Calculated properties

According to r2SCAN-D4//ωB97X-D3(BJ), the gas-phase protolysis MoH2(EtCp)2 + N2H4 → MoH2(NH2NH)(EtCp) + EtCpH (EtCpH: 1-ethylcyclopentadiene) (remark: the same calculation in ωB97M-V missed its lab check on transition metals' reaction enthalpies) has an enthalpy change of the reaction at 298 K of 130.5 kJ/mol.
At the r2SCAN+rVV10 level, the reaction O-H* + Si(OMe)4 + MeNH2 → O-Si(OMe)3* + MeOH + MeNH2 (first ligand exchange) on SiO₂(101) (α-cristobalite, 4.9 single silanols/nm²) (1.63 nm² cell) shows a ZPE correction to the activation energy relative to the adsorbed state of 0.01 eV, a ΔZPE‡ relative to the separated reactants of 0.09 eV, a zero-point correction to the co-adsorption energy of both molecules before reaction of 0.08 eV and a ZPE correction to the reaction energy from separated reactants to separated products of -0.03 eV.
At the r2SCAN+rVV10//rev-vdW-DF2 level, the reaction Ti(N(CH3)2)2Cl2(g) + 3/2 [AlI3]2(g) + 9/2 H2(g) → TiAl(s) + 2 AlCl(g) + HN(CH3)2(g) + CH3NCH2(g) + 9 HI(g) (remark: this method missed its lab check, putting depositions too far uphill) shows an electronic energy change of the reaction, ΔE of 16.13 eV, a ΔrG at 200 °C, pi = 1 bar for every gas of 11.34 eV, a ΔrG at 300 °C, pi = 1 bar for every gas of 10.44 eV and a ΔrG at 400 °C, pi = 1 bar for every gas of 9.56 eV.
According to HSE06-D3(BJ)//r2SCAN+rVV10, the reaction Hf(acac)* + 3 F* → Hf vacancy + HfF3(acac)(g) at a top Hf atom (originally bonded to 6 F) on HfF₄ (1̄11) surface (1.78 nm² cell) (remark: not checked against measurements) has an energy cost of releasing the etch product from the surface into the gas phase of 3.37 eV.
According to harmonic transition-state theory on r2SCAN+rVV10//rev-vdW-DF2, the reaction Al(CH3)(Cp)* → Al(CH3)* + (Cp)* on Al/Cu-terminated η2-CuAl(001) (axes b < c < a) (remark: the same calculation in rev-vdW-DF2 missed its lab check on barriers; the saddle has no imaginary mode on a rigid slab) has a lg(k_fwd/s⁻¹) at 200 °C of 11.8, a lg(k_fwd/s⁻¹) at 300 °C of 12.0, a lg(k_fwd/s⁻¹) at 400 °C of 12.2 and a log10 of the backward rate constant in site⁻¹ s⁻¹ at 300 °C and unit coverages of 8.1.
According to rev-vdW-DF2, COOH adsorbed on Ir(111) precovered with hexafluoroacetylacetonate at 1.9 per nm² (1.61 nm² cell, hfac: hexafluoroacetylacetonate) has a shortest adsorbate-to-substrate O–Ir bond distance of 2.13 angstrom, a shortest adsorbate-to-substrate C–Ir bond distance of 2.01 angstrom, a longest intra-adsorbate O-C bond length of 1.31 angstrom and an internal O-H bond length of the adsorbate of 1.01 angstrom.
According to optB88-vdW on rev-vdW-DF2 geometries, an ordered monolayer of the carboxylic acid C8H8O2 (R-COOH → RCOO* + ½ H2, R = benzyl) on (110) face of bare tungsten (4.04 molecules per nm², 2 per cell) (remark: not checked against measurements) has an energy change per molecule on reaction of the gas with the uncoated surface (negative if energy is released) of -2.81 eV.
At the ωB97M-V//r2SCAN+rVV10 level, MoF₆ adsorbed on amorphous HfO₂ with 6.7 F per nm² (coverage 0.84 per nm², intact) (remark: not checked against measurements; one small patch, and a learned potential made the glass; the surface is metastable, as it has a lower form; a bond of the surface opens) shows an adsorption energy, defined as E(adsorbate/surface) − E(surface) − E(free adsorbate) of -1.72 eV.
At the GGA-PBEsol level, V_Y-mediated Ga_Y diffusion in cubic Y₂O₃ [Ia3̄, cubic] (path: the lowest for long-range travel, charge -3) (remark: a rival form or path lies close; not checked against measurements) shows a pressure derivative of the migration barrier, dE_m/dP of 9.4 Å3, a dE_m/dε for in-plane biaxial strain, (001) plane (ε > 0 in tension, min. over orientations) of -157 meV/%, a strain derivative of the migration barrier for biaxial strain in the (001) plane (tensile positive), maximum over orientations of 45 meV/%, a minimum strain derivative of the migration barrier over orientations, uniaxial stress along [110] (tensile strain positive) of -80 meV/% and a maximum strain derivative of the migration barrier over orientations, uniaxial stress along [110] (tensile strain positive) of 116 meV/%.
According to r²SCAN, Y on Al's site in NiAl [Pm-3m] (rich limits set by the pure elements or spontaneous vacancies, ignoring other compounds) (remark: not checked against measurements) has a solution energy of Y under Ni-rich conditions, relative to bulk Y of 0.92 eV and a solution energy of Y under Al-rich conditions, relative to bulk Y of 1.98 eV.
According to r2SCAN+rVV10, W diffusion along the coincidence interface of Ru(0001) with two sheets of graphene (matched at 13:16 surface cells, rotated by 13.9°, graphene strained by -1% and -1%) (remark: the same calculation in r2SCAN missed its lab check; an idealized interface) has a diffusion activation energy along [21̄1̄0], including any defect formation of 3.89 eV, a diffusion activation energy along [011̄0], including any defect formation of 3.89 eV, an activation energy difference relative to bulk diffusion, along the easiest direction of -1.62 eV and a segregation-corrected activation energy difference, Qgb + E_seg − Q_bulk (easiest direction) of -2.02 eV.
At the HSE06 on r2SCAN geometries level, an O atom (bonded to 1 In and 2 Ga; 3.79 Å from the defect) at interstitial H (charge -1; as H on metal; nearest metals In at 1.8 Å, In at 2.2 Å, In at 2.5 Å, Ga at 3.0 Å and Ga at 3.2 Å) in a-InGaO (In:Ga = 1:1) (remark: such values missed their lab check; a learned potential made the glass; usually not the lowest form at this charge) shows a C_Q(¹⁷O) of 5.91 MHz.
At the r2SCAN on r2SCAN+rVV10 geometries level, a free-standing (100) nanosheet of β-Ga₂O₃ (C2/m) containing 6 layers of cations (indexed on a 12.2 × 3.0 × 5.8 Å cell, 2×1 cell, bare, doped with 1 Sn for Ga and 1 N for O per 35 Å² cell, dopants in the outermost cation layer) (remark: the same calculation in r2SCAN+rVV10 missed its lab check) shows a segregation energy from the film's middle (negative if favorable) of 0.085 eV per Sn.
According to rev-vdW-DF2, atomic Cl adsorbed on Ni-terminated δ-Ni₂Si(100) (axes b < a < c) precovered with 2.9 PF₃ per nm² (1.05 nm² cell) has a q_ads (Bader) of -0.47 e, a change in work function due to adsorption of 0.16 eV and a harmonic ν_max of the adsorbate of 257 cm-1.
At the RPBE//rev-vdW-DF2 level, the splitting of surface-bound H₂O into surface-bound OH and H on the rhodium (211) surface already carrying 1.7 ethylcyclopentadienyl ligands per square nanometer (1.78 nm² cell) (remark: the clean surface's cell may differ in width) shows a transition-state energy relative to that on the clean surface, both referenced to the gas phase of 0.13 eV.
At the HSE level, a defect pair of lithium on the gallium site and an oxygen vacancy in β-Ga₂O₃ (charge -1, spin 1/2, on the O site with 3 Ga at a mean 1.91 Å and the Ga site with 6 O at a mean 2.00 Å, about C1 symmetry, nucleus: O with 3 Ga at 1.84 to 1.94 Å, 1.86 Å from the atom with the most spin) (remark: this charge is never the stable one) shows a spin-up minus spin-down p occupation in the atom's PAW sphere of 0.055 electrons.
According to DD-r2SCAN, nitrogen on the oxygen site in anatase TiO₂ (net spin 1 μB at charge +6 and 0 μB at charge +5, in a metastable form at charge +5) (remark: it has rearranged away from the named sites; one charge is never the lowest (negative U); an unsure charge correction) has a configuration coordinate displacement ΔQ for the +6/+5 transition of 3.01 amu^½ Å and a maximum ionic displacement between the +6 and +5 charge states of 0.28 angstrom.
According to LDA on r2SCAN+rVV10 geometries, an unsupported 6-cation-layer ZrO₂ (110) slab cleaved from the tetragonal P42/nmc phase (indexed on a 3.6 × 3.6 × 5.2 Å cell, with 1 HCl taken up on each face per 26 Å² cell) (remark: not checked against measurements; it may have no barrier to the lower form; sensitive to the arrangement of H; only metastable) has an unsigned vacuum potential jump ΔV_vac between opposite faces of 0.12 eV.
According to rev-vdW-DF2, SiHCl2 adsorbed on Si-terminated CoSi2(111) precovered with 2.7 Me-amd per nm² (1.49 nm² cell, Me-amd: N,N'-dimethylacetamidinate) (remark: this method missed its lab check on clean surfaces; the layer has a lower arrangement that the search missed; the clean surface's cell may differ in width) has an adsorption energy relative to that on the clean surface (positive = destabilized) of -0.07 eV.
At the r²SCAN level, a defect pair of beryllium on the indium site and a phosphorus-on-indium antisite defect in zinc-blende InP [F4̄3m, cubic] (charge +1, Cs symmetry, local vibrational mode: the 11th highest of 14 found about its light atoms, mostly of atoms other than the defect's Be and P, in a phonon gap) (remark: its lab check passed, but had no case like this; further local modes may be missing; the cell may be too small) shows a harmonic frequency ω of 237 cm-1.
According to r2SCAN on PBEsol geometries, a-Ta₃₆Ti₂₄N₄₀ (melt-quenched) (remark: one sample is partly crystalline; a learned potential made the glass) has an approximate tantalum share of the summed partial densities of states at the Fermi energy of 53 %, an approximate titanium share of the summed partial densities of states at the Fermi energy of 40 % and an approximate nitrogen share of the summed partial densities of states at the Fermi energy of 7 %.
At the r²SCAN level, a Ga atom (bonded to 4 O; 3.81 Å from the defect) at an O vacancy holding two H (charge 0; as two H on metals; the missing O was bonded to 3 Ga; nearest metals Ga at 1.7 Å, Ga at 1.9 Å, Ga at 2.0 Å, Ga at 3.2 Å and Zn at 3.2 Å) in a-GaZnO (Ga:Zn = 5:1) (remark: not checked against measurements; a learned potential made the glass; includes a lasting rearrangement of the glass; with the core hole its sign may differ) shows an initial-state chemical shift of the Ga 1s binding energy from its mean in the defect-free film of -0.07 eV and a Ga 1s binding energy shift in the initial-state approximation, relative to the same atom without the defect of -0.18 eV.
According to r²SCAN, In at the coincidence interface of Mo(110) with bcc Ta(110) (substituting on the most compressed Mo site, one solute atom per 0.63 nm², matched at 9:8 surface cells, rotated by 19.5°, Ta strained by 1.1% and 1.1%) (remark: not checked against measurements; an idealized interface, with no sites tried inside the Ta; an atom of the conductor has entered the other material) has a segregation energy ΔE_seg from a bulk Mo substitutional site (negative if bound) of 0.14 eV.
According to r2SCAN on r2SCAN+rVV10 geometries, a Si atom (in Cl4H3N2Si2; bonded to N, Cl and Si, and to N of the surface) of the adsorbed product of the step N-Si(SiCl3)Cl2* + N2H4 → N-Si(SiCl3)Cl(NHNH2)* + HCl (earlier: Si2Cl6 binds at N-H and loses Cl as HCl; SiCl3 = trichlorosilyl) on β-Si₃N₄ (0001) facet functionalized with NH₂ at 6.0/nm² and NH at 6.0/nm² (coverage 0.67 per nm²) (remark: the product may have lower forms) has a ground-state q_Bader(Si) of 2.72 e, a final-state partial charge on Si from Bader analysis, including the charge of the core hole of 1.81 e and a Bader electrons gained by the adsorbate upon core-hole creation (overestimates the charge transfer) of 0.34.
At the ωB97M-V/C-PCM//B3LYP-D4 level, the reaction of the HF₂⁻ anion with Si(OH)₂F–OSiH₃ (model compound for SiO₂) that cleaves the Si–O linkage in water (4 further explicit waters, etchant at 1 mol/L, associative path) (remark: this method missed its lab check) shows a free energy of the pre-reaction complex with respect to the isolated reactants at 25 °C of 5.2 kJ/mol, a relative Gibbs energy of TS1 (Si-F formation, 25 °C, separated reactants taken as zero) of 26.1 kJ/mol, a free energy of intermediate 1 (adduct) at 25 °C with respect to the separated reactants of 4.0 kJ/mol, a Gibbs free energy change from the separated reactants to the second intermediate, an adduct, at 25 °C of 31.8 kJ/mol, a Gibbs free energy of TS3 (Si-O bond cleavage) relative to the separated reactants at 25 °C of 32.3 kJ/mol and a product-complex free energy at 25 °C, referenced to the free reactants of -7.0 kJ/mol.
At the HSE06 (partly with r2SCAN force constants) + T-matrix and Boltzmann transport level, arsenic on the oxygen site in wurtzite BeO [P6₃mc, hexagonal] (neutral, 1 unpaired electron, 1e20 defects/cm³, 300 K, relaxation-time approximation) (remark: the same calculation in r2SCAN missed its lab check; leaves out scattering by the defect's spin or reorientation; from a small supercell, whose images affect the defect strongly) shows a frequency at which the cumulative κL reaches 50% of its total of 10 THz and a phonon MFP at 50% thermal conductivity accumulation of 30 nm.
According to G0W0@ωB97X-D3(BJ)//ωB97X-D3(BJ), gaseous TeMe(NHMe) (name: methyl(methylamido)tellurium) has an EB of occupied level 1 (numbered from the HOMO, degenerate levels grouped) of 7.9 eV.
According to r2SCAN+rVV10, polar orthorhombic (Pca21) ZrO₂ with K on 6.25% of the cation sites and compensating vacancies on 4.69% of the O sites (stress-free, one quasi-random Zr30K2O61 cell) (remark: a more distorted form of the stress-free polar phase is lower) has a mean polar shift of the anions from ideal fluorite positions of 0.302 angstrom.
According to binary-encounter-Bethe (BEB) theory on G0W0 levels//ωB97X-D3(BJ), gaseous MnCl(CO)4 (name: tetracarbonylchloromanganese) (remark: not checked against measurements) has a total electron-impact ionization cross section at the peak of 18.8 Å² and an electron kinetic energy at the ionisation cross-section peak (E_peak) of 92 eV.
At the ωB97M-V//ωB97X-D3(BJ) level, the gas-phase dissociation Fe(CO)4(NMe3)⁺ → Fe(CO)3(NMe3) + CO⁺ (remark: not checked against measurements; the double hybrid and the other functionals disagree) shows an E_diss at 0 K of 8.86 eV.
According to TASK on r2SCAN+rVV10 geometries, (0001)-oriented wurtzite Al₀.₆₇Sc₀.₃₃N between shorted (110)-oriented tungsten electrodes (8 cation planes thick, ordered alloy with zigzag chains of the rarer cation, bcc W strained to fit the film, abrupt single-domain model, with 1/3 N removed for each outermost cation at its top interface, polarized away from the top interface) (remark: not checked against measurements) has an electric field in the film perpendicular to the interfaces (positive in the polarisation direction) of 3.4 MV/cm.
According to RPBE//rev-vdW-DF2, CH₃CHOH on Mo(110) precovered with 1.7 ethylbenzene molecules per nm² (1.75 nm² cell, PhEt: ethylbenzene) (remark: the same calculation in rev-vdW-DF2 missed its lab check on clean surfaces; the search may have missed a lower arrangement of the layer) has a ΔEf (vs. CH₄(g), H₂O(g), H₂(g)) of 2.72 eV.